r2SCAN run on CdMg3S4 (Pmm2) finished: volume = 23.3 Å³ per atom